DFT results

Compound; Space group; System; Method; net magnetization [μ_B/atom]; expt.
tetragonal TaMnIr2; P4/mmm, No. 123; -; PBEsol; 0.45; -
rhombohedral NiPtF6; R-3, No. 148; +1.5% biaxial strain in (10-10), no Poisson relaxation; B1WC; 0.25; unstrained NiPtF6 (LiSbF6 type, R-3): saturation moment per atom 0.136 μB (4.2 K, magnetization vs 1/H)